formula; space group; functional; result
Rb2MgSnTe4; I-42m; r2SCAN+rVV10; "average atomic basin volume of rubidium from Bader analysis 27.4 Å³; average atomic basin volume of magnesium from Bader analysis 7.8 Å³; average atomic basin volume of tin from Bader analysis 24.6 Å³; average atomic basin volume of tellurium from Bader analysis 49.7 Å³"
Ba5Bi2O2; P4/mmm; r2SCAN+rVV10; "average atomic basin volume of barium from Bader analysis 29.0 Å³; average atomic basin volume of bismuth from Bader analysis 60.4 Å³; average atomic basin volume of oxygen from Bader analysis 19.5 Å³"
Sr2GaBr; P21/m; r2SCAN+rVV10; "average atomic basin volume of strontium from Bader analysis 22.5 Å³; average atomic basin volume of gallium from Bader analysis 40.3 Å³; average atomic basin volume of bromine from Bader analysis 40.6 Å³"
Ba2Cu3CmO6; P4/mmm; r2SCAN+U; "average atomic basin volume of barium from Bader analysis 23.8 Å³; average atomic basin volume of copper from Bader analysis 13.9 Å³; average Bader volume of Cm 15.9 Å³; average atomic basin volume of oxygen from Bader analysis 12.5 Å³"
La2YSb3; Immm; r2SCAN+rVV10; "average atomic basin volume of lanthanum from Bader analysis 24.0 Å³; average atomic basin volume of yttrium from Bader analysis 17.7 Å³; average atomic basin volume of antimony from Bader analysis 44.2 Å³"
Hf4CuN2; Cmcm; DFT-r2SCAN; "average atomic basin volume of hafnium from Bader analysis 14.3 Å³; average atomic basin volume of copper from Bader analysis 20.7 Å³; average atomic basin volume of nitrogen from Bader analysis 12.3 Å³"
Sr2Mg4Au3In; P-4m2; DFT-r2SCAN; "average atomic basin volume of strontium from Bader analysis 21.2 Å³; average atomic basin volume of magnesium from Bader analysis 8.2 Å³; average atomic basin volume of gold from Bader analysis 44.8 Å³; average atomic basin volume of indium from Bader analysis 36.4 Å³"
PtZnSn; Pnma; DFT-r2SCAN; "average atomic basin volume of platinum from Bader analysis 24.5 Å³; average atomic basin volume of zinc from Bader analysis 14.4 Å³; average atomic basin volume of tin from Bader analysis 20.2 Å³"
Ba2ZnN2; I4/mmm; DFT-r2SCAN; "average atomic basin volume of barium from Bader analysis 26.8 Å³; average atomic basin volume of zinc from Bader analysis 20.7 Å³; average atomic basin volume of nitrogen from Bader analysis 19.1 Å³"
C14H8ClCrHgNO3; P21; r2SCAN+rVV10; average atomic basin volume of chlorine from Bader analysis 32.3 Å³
ZrOs; Pm-3m; DFT-r2SCAN; "average atomic basin volume of zirconium from Bader analysis 12.2 Å³; average atomic basin volume of osmium from Bader analysis 22.8 Å³"
HgNb2O6; C2/m; DFT-r2SCAN; "average atomic basin volume of mercury from Bader analysis 18.3 Å³; average atomic basin volume of niobium from Bader analysis 9.6 Å³; average atomic basin volume of oxygen from Bader analysis 14.2 Å³"
Ti4InGaC2; P-6m2; DFT-r2SCAN; "average atomic basin volume of titanium from Bader analysis 9.9 Å³; average atomic basin volume of indium from Bader analysis 25.5 Å³; average atomic basin volume of gallium from Bader analysis 22.4 Å³; average atomic basin volume of carbon from Bader analysis 13.4 Å³"
V2ZnGa; P4/mmm; DFT-r2SCAN; "average atomic basin volume of vanadium from Bader analysis 12.1 Å³; average atomic basin volume of zinc from Bader analysis 15.1 Å³; average atomic basin volume of gallium from Bader analysis 16.9 Å³"
Ta2TeS3; Imm2; r2SCAN+rVV10; "average atomic basin volume of tantalum from Bader analysis 13.4 Å³; average atomic basin volume of tellurium from Bader analysis 30.6 Å³; average atomic basin volume of sulfur from Bader analysis 24.1 Å³"
Ta2CTe2; P-3m1; r2SCAN+rVV10; "average atomic basin volume of tantalum from Bader analysis 12.9 Å³; average atomic basin volume of carbon from Bader analysis 12.5 Å³; average atomic basin volume of tellurium from Bader analysis 30.2 Å³"